DFT results

At the LAK on r²SCAN geometries level, an O atom (bonded to 1 In and 2 Ga; 3.83 Å from the defect) at an O vacancy holding one H (charge -1; as H on metal; the missing O was bonded to 2 In and 1 Ga; nearest metals In at 1.8 Å, Ga at 2.1 Å, In at 2.4 Å, In at 3.5 Å and Ga at 3.5 Å) in non-crystalline InGaZnO4 formed by cooling at 270 kelvin per picosecond (remark: such values missed their lab check; a learned potential made the glass; it may ionize in a larger cell; metals trap two of the electrons, and in HSE06 such forms are almost never as stable as charge +1) shows a quadrupole coupling C_Q of ¹⁷O of 4.19 MHz. According to LAK on r²SCAN geometries, an O atom (bonded to 3 In and 1 Zn; 2.89 Å from the defect) at interstitial H (charge -1; as H on metal; nearest metals In at 1.9 Å, In at 2.1 Å, In at 3.6 Å, In at 3.7 Å and In at 3.8 Å) in amorphous In-Zn oxide (In:Zn = 2:1) (remark: such values missed their lab check; a learned potential made the glass; usually not the lowest form at this charge; the sign means little, as η is near 1) has a quadrupole coupling C_Q of ¹⁷O of -2.70 MHz. According to r²SCAN, an O atom (neighbours Ga at 1.93 Å (which has 4 O), Ga at 1.97 Å (5 O), Zn at 2.04 Å (5 O), Zn at 2.04 Å (4 O); 2.94 Å from the defect) at an O vacancy holding one H (charge +1; as H on metal; the missing O was bonded to 2 Ga and 2 Zn; nearest metals Zn at 1.8 Å, Zn at 2.0 Å, Ga at 2.5 Å, Zn at 3.0 Å and Ga at 3.0 Å) in gallium zinc oxide (amorphous, 1 Ga per 1 Zn) (remark: such values missed their lab check; a learned potential made the glass) has a quadrupole coupling C_Q of ¹⁷O of -2.93 MHz and a field-gradient asymmetry η of 0.77. At the r²SCAN level, an O atom (bonded to 2 Ga and 1 Zn at 1.83 to 1.94 Å) in amorphous In-Ga-Zn oxide (In:Ga:Zn = 1:3:2) (defect-free, quenched sample 2) (remark: such values missed their lab check; a learned potential made the glass) shows a quadrupole coupling C_Q of ¹⁷O of 5.03 MHz and a field-gradient asymmetry η of 0.10. According to LAK on r²SCAN geometries, an O atom (bonded to 2 In and 1 Zn; to 2 In and 2 Zn without the defect; 2.73 Å from the defect) at an O vacancy (charge 0; the missing O was bonded to 3 In; nearest metals In at 1.5 Å, In at 2.1 Å, In at 2.5 Å, Zn at 2.8 Å and Zn at 3.3 Å) in amorphous In-Ga-Zn-O (In:Ga:Zn = 4:2:3) (remark: such values missed their lab check; a learned potential made the glass) has a quadrupole coupling C_Q of ¹⁷O of 3.33 MHz. At the HSE06 on r²SCAN geometries level, an O atom (bonded to 1 In and 3 Zn; 3.27 Å from the defect) at an O vacancy holding one H (charge -1; as H on metal; the missing O was bonded to 1 In and 3 Zn; nearest metals Zn at 1.5 Å, Zn at 2.0 Å, Zn at 2.1 Å, In at 2.1 Å and In at 3.5 Å) in indium zinc oxide (amorphous, 1 In per 3 Zn) (remark: such values missed their lab check; a learned potential made the glass; it may ionize in a larger cell; metals trap two of the electrons, and in HSE06 such forms are almost never as stable as charge +1) shows a quadrupole coupling C_Q of ¹⁷O of 3.02 MHz. According to LAK on r²SCAN geometries, an O atom (bonded to 2 In, 1 Ga and 1 Zn; 2.85 Å from the defect) at an O vacancy holding two H (charge +2; as one H on metal and a hydroxyl; the missing O was bonded to 1 In and 3 Zn; nearest metals Zn at 1.7 Å, Zn at 2.2 Å, Zn at 2.2 Å, In at 2.5 Å and Zn at 3.0 Å) in amorphous In-Ga-Zn-O (In:Ga:Zn = 2:1:3) (remark: such values missed their lab check; a learned potential made the glass) has a quadrupole coupling C_Q of ¹⁷O of 1.29 MHz. At the r²SCAN level, an O atom (bonded to 1 In and 2 Zn at 1.93 to 2.04 Å) in indium zinc oxide (amorphous, 1 In per 1 Zn) (defect-free, melt-quenched sample 4) (remark: such values missed their lab check; a learned potential made the glass) shows a quadrupole coupling C_Q of ¹⁷O of 3.93 MHz and a field-gradient asymmetry η of 0.21. At the r²SCAN level, an O atom (bonded to 3 Ga at 1.90 to 1.93 Å) (the higher in coupling of 2 such) in amorphous Ga2O3 (defect-free, melt-quenched sample 2) (remark: such values missed their lab check; a learned potential made the glass) shows a quadrupole coupling C_Q of ¹⁷O of 6.45 MHz and a field-gradient asymmetry η of 0.39. At the LAK on r²SCAN geometries level, an O atom (bonded to 2 In, 1 Ga and 1 Zn; 3.17 Å from the defect) at an O vacancy holding two H (charge +2; as one H on metal and a hydroxyl; the missing O was bonded to 2 In and 2 Zn; nearest metals In at 2.0 Å, Zn at 2.5 Å, In at 2.8 Å, Zn at 3.1 Å and Zn at 3.5 Å) in amorphous In-Ga-Zn-O (In:Ga:Zn = 1:1:2) (remark: such values missed their lab check; a learned potential made the glass) shows a quadrupole coupling C_Q of ¹⁷O of 3.79 MHz. According to LAK on r²SCAN geometries, an O atom (bonded to 1 In and 3 Ga; 2.99 Å from the defect) at interstitial H (charge +1; as a hydroxyl; nearest metals Ga at 2.4 Å, In at 2.6 Å, In at 2.6 Å, In at 2.9 Å and In at 3.2 Å) in indium gallium oxide (amorphous, 1 In per 1 Ga) (remark: such values missed their lab check; a learned potential made the glass) has a quadrupole coupling C_Q of ¹⁷O of -2.14 MHz. According to HSE06 on r²SCAN geometries, an O atom (bonded to 3 Ga and 1 Zn; to 2 Ga and 1 Zn without the defect; 2.59 Å from the defect) at interstitial H (charge -1; as H on metal; nearest metals Ga at 1.7 Å, Ga at 1.7 Å, Ga at 2.8 Å, Ga at 3.1 Å and Zn at 3.3 Å) in amorphous In-Ga-Zn-O (In:Ga:Zn = 2:1:1) (remark: such values missed their lab check; a learned potential made the glass; usually not the lowest form at this charge) has a quadrupole coupling C_Q of ¹⁷O of -3.91 MHz. At the r²SCAN level, an O atom (neighbours Zn at 1.92 Å (which has 4 O), Zn at 1.99 Å (3 O), Zn at 2.09 Å (4 O); H at 2.29 Å; 1.69 Å from the defect) at an O vacancy holding one H (charge -1; as H on metal; the missing O was bonded to 1 In, 1 Ga and 2 Zn; nearest metals Zn at 1.9 Å, Ga at 1.9 Å, In at 2.2 Å, Zn at 2.3 Å and Zn at 3.4 Å) in amorphous In-Ga-Zn-O (In:Ga:Zn = 5:1:6) (remark: such values missed their lab check; a learned potential made the glass; it may ionize in a larger cell; metals trap two of the electrons, and in HSE06 such forms are almost never as stable as charge +1) shows a quadrupole coupling C_Q of ¹⁷O of -4.99 MHz and a field-gradient asymmetry η of 0.80. At the HSE06 on r²SCAN geometries level, an O atom (bonded to 2 In and 1 Ga; to 2 In and 2 Ga without the defect; 2.75 Å from the defect) at interstitial H (charge -1; as H on metal; nearest metals Ga at 1.6 Å, Ga at 2.9 Å, Ga at 3.1 Å, In at 3.2 Å and In at 3.2 Å) in amorphous In-Ga-Zn-O (In:Ga:Zn = 1:4:1) (remark: such values missed their lab check; a learned potential made the glass; usually not the lowest form at this charge; includes a lasting rearrangement of the glass) shows a quadrupole coupling C_Q of ¹⁷O of 6.06 MHz. At the HSE06 on r²SCAN geometries level, an O atom (bonded to 2 In and 1 Ga; to 3 In and 1 Ga without the defect; 2.56 Å from the defect) at interstitial H (charge -1; as H on metal; nearest metals In at 1.8 Å, In at 1.9 Å, Ga at 3.1 Å, Ga at 3.3 Å and In at 3.3 Å) in amorphous In-Ga-Zn oxide (In:Ga:Zn = 10:1:1) (remark: such values missed their lab check; a learned potential made the glass; usually not the lowest form at this charge; includes a lasting rearrangement of the glass) shows a quadrupole coupling C_Q of ¹⁷O of 5.98 MHz. According to LAK on r²SCAN geometries, an O atom (bonded to 3 In and 1 Ga; 3.59 Å from the defect) at interstitial H (charge -1; as a hydroxyl; nearest metals Ga at 2.4 Å, Zn at 2.6 Å, In at 2.7 Å, Ga at 2.8 Å and In at 2.9 Å) in amorphous In-Ga-Zn-O (In:Ga:Zn = 3:2:1) (remark: such values missed their lab check; a learned potential made the glass; it may ionize in a larger cell; metals trap two of the electrons, and in HSE06 such forms are almost never as stable as charge +1) has a quadrupole coupling C_Q of ¹⁷O of -2.21 MHz.